Computed values

Crystal & Method & Least electron energy that displaces [keV] \\
\hline
Cd knocked out of GaN at −2% strain & PBEsol Born-Oppenheimer dynamics with relativistic knock-on kinematics & 597 \\